perovskite yttrium scandate; DD-RSH-CAM with spin-orbit coupling; calculated difference between the lowest direct and fundamental band gaps (E<sub>dir</sub> − E<sub>g</sub>) in DD-RSH-CAM 0.07 eV
SrPbIn<sub>2</sub>Ge<sub>8</sub>N<sub>14</sub> (P3, #143); DD-RSH-CAM with spin-orbit coupling; calculated difference between the lowest direct and fundamental band gaps (E<sub>dir</sub> − E<sub>g</sub>) in DD-RSH-CAM 0.19 eV
Zn<sub>2</sub>TiGeN<sub>4</sub> (I-4, #82); DD-RSH-CAM with spin-orbit coupling; calculated difference between the lowest direct and fundamental band gaps (E<sub>dir</sub> − E<sub>g</sub>) in DD-RSH-CAM 0.47 eV
sodium niobium oxide (NaNbO<sub>3</sub>) (P2<sub>1</sub>2<sub>1</sub>2<sub>1</sub>, #19); DD-RSH-CAM with spin-orbit coupling; calculated difference between the lowest direct and fundamental band gaps (E<sub>dir</sub> − E<sub>g</sub>) in DD-RSH-CAM 0.00 eV
CdIn<sub>2</sub>GeN<sub>4</sub> (I-42m, #121); DD-RSH-CAM with spin-orbit coupling; calculated difference between the lowest direct and fundamental band gaps (E<sub>dir</sub> − E<sub>g</sub>) in DD-RSH-CAM 0.00 eV
Zn<sub>4</sub>GeTe<sub>5</sub> (Imm2, #44); DD-RSH-CAM with spin-orbit coupling; calculated difference between the lowest direct and fundamental band gaps (E<sub>dir</sub> − E<sub>g</sub>) in DD-RSH-CAM 0.26 eV
CuAl2PN4 (Pmn21); DD-RSH-CAM with spin-orbit coupling; calculated difference between the lowest direct and fundamental band gaps (E<sub>dir</sub> − E<sub>g</sub>) in DD-RSH-CAM 0.25 eV
Ag<sub>3</sub>Ge<sub>5</sub>P<sub>6</sub> (I-43m, #217); DD-RSH-CAM with spin-orbit coupling; calculated difference between the lowest direct and fundamental band gaps (E<sub>dir</sub> − E<sub>g</sub>) in DD-RSH-CAM 0.06 eV